Calculated properties

Q: What does optB88-vdW//rev-vdW-DF2 give for RhCl(CO)2(a) → RhCl(CO)(a) + CO(a) on oxygen-precovered rhodium (211) at 7.5 O nm⁻² (in-plane cell area 1.07 nm²) (remark: the same calculation in rev-vdW-DF2 missed its lab check on clean surfaces' barriers; the layer rearranges into a higher form than its reference, and a lower one may exist; the barrier may be too high, as the path starts above the reactants' lowest state)?
A: The energy barrier for the surface reaction from the adsorbed initial state is 0.57 eV.

Q: What does optB88-vdW//rev-vdW-DF2 give for the elementary step Ni(CO)4* → Ni(CO)3* + CO* over the Si termination of NiSi2(111) in the presence of preadsorbed nickel (15.6 atoms/nm²) (in-plane cell area 1.15 nm²) (remark: the same calculation in rev-vdW-DF2 missed its lab check on clean surfaces' barriers; an adsorbed state may be short-lived; it may split as it lands; the saddle is mainly another motion than the bond's breaking)?
A: The energy barrier for the surface reaction from the adsorbed initial state is 0.10 eV.

Task: estimate the rev-vdW-DF2 result for the reaction Cu(vtms)* → Cu* + vtms* on Al/Cu-terminated θ-CuAl2(101) (vtms: vinyltrimethylsilane, SiC5H12) (remark: this method missed its lab check; the saddle has no imaginary mode on a rigid slab).
Answer: energy barrier for the surface reaction from the adsorbed initial state 0.39 eV

Task: estimate the RPBE//rev-vdW-DF2 result for the reaction HCOOH* → HCOO* + H* on Ru(10-15) precovered with 1.8 PhEt per nm² (1.69 nm² cell, PhEt: ethylbenzene) (remark: an adsorbed state may be short-lived).
Answer: energy barrier for the surface reaction from the adsorbed initial state 0.53 eV

Task: estimate the r2SCAN+rVV10//rev-vdW-DF2 result for SiHCl3* → SiHCl2* + Cl* on Ni/Si-terminated NiSi(111) with 2.6 preadsorbed PF3 per nm² (in-plane cell area 1.16 nm²) (remark: the same calculation in rev-vdW-DF2 missed its lab check on clean surfaces' barriers; the layer rearranges into a higher form than its reference, and a lower one may exist; the saddle is mainly another motion than the bond's breaking).
Answer: energy barrier for the surface reaction from the adsorbed initial state 0.63 eV, transition-state energy relative to the separately adsorbed products 2.24 eV and ETS − E(gas-phase reactant) 0.23 eV

Task: estimate the RPBE//rev-vdW-DF2 result for COH(ads) → CO(ads) + H(ads) on the Ir(100) surface.
Answer: energy barrier for the surface reaction from the adsorbed initial state 0.89 eV

Task: estimate the rev-vdW-DF2 result for MoH2Cp2* → MoH2(Cp)* + (Cp)* on Mo(321) precovered with 10.8 H per nm² (in-plane cell area 1.67 nm²) (remark: this method missed its lab check on clean surfaces' barriers; an adsorbate's ring lies on the surface, and has nearly left its metal).
Answer: energy barrier for the surface reaction from the adsorbed initial state 0.02 eV

Task: estimate the r2SCAN+rVV10//rev-vdW-DF2 result for the RhF6* → RhF5* + F* step on RhSi(011) with Si termination, MnP prototype, axes b < a < c, and 7.6 I per nm² preadsorbed (in-plane cell area 1.58 nm²) (remark: the same calculation in rev-vdW-DF2 missed its lab check on clean surfaces' barriers; the layer rearranges into a higher form than its reference, and a lower one may exist).
Answer: energy barrier for the surface reaction from the adsorbed initial state 0.27 eV and transition-state destabilization relative to the clean surface, both energies referenced to the gas (positive = less stable) 2.25 eV

Task: estimate the r2SCAN+rVV10//rev-vdW-DF2 result for the reaction cyclo[C(CH3)(Si)CHCHCHCH]* → (MeCp)* + Si* on Si-terminated HfSi(210) (axes b < c < a) (remark: the same calculation in rev-vdW-DF2 missed its lab check; the barrier may be too low, as DFT didn't follow the whole path).
Answer: energy barrier for the surface reaction from the adsorbed initial state 0.27 eV

Task: estimate the RPBE//rev-vdW-DF2 result for bond scission in adsorbed C2H6 to give 2 CH3* on Pt(111) (remark: the reactant is unbound in this method, so this means little).
Answer: energy barrier for the surface reaction from the adsorbed initial state 2.65 eV

Q: What does rev-vdW-DF2 give for the reaction Al(CH3)2Cl* → Al(CH3)Cl* + CH3* on Al-terminated RuAl(100) precovered with 1.9 dmbd per nm² (1.61 nm² cell, dmbd: 2,3-dimethylbutadiene) (remark: this method missed its lab check on clean surfaces' barriers)?
A: The energy barrier for the surface reaction from the adsorbed initial state is 0.81 eV and the ETS − E(gas-phase reactant) is -0.79 eV.

Task: estimate the rev-vdW-DF2 result for HCl dissociation (HCl* → Cl* + H*) on CoSi2(111), Si terminated, at a Cl precoverage of 9.9 per nm² (in-plane cell area 1.12 nm²) (remark: this method missed its lab check on clean surfaces' barriers; the surface itself rearranges; the layer rearranges into a lower form than its reference; the layer has a lower arrangement that the search missed; counts from the reactant's rearranged layer; may include a further rebuilding of the surface).
Answer: energy barrier for the surface reaction from the adsorbed initial state 1.09 eV